Computed values

| Compound | Symmetry | Case | Functional | Remark | E_surf (at mid-range chemical potentials) [J m⁻²] |
|---|---|---|---|---|---|
| Al3Sc | Pm-3m | (100) surface, outer planes as cut: Al2/AlSc/Al2/AlSc at depths of 0.0/2.0/4.1/6.1 Å | r²SCAN+rVV10//rev-vdW-DF2 | not checked against measurements | 1.63 |